[MACE-MPA-0 (machine-learned potential)] Ba₂BiTaO₆ in No. 38: lowest optical phonon at the zone centre (negative if imaginary) = 14.58 cm⁻¹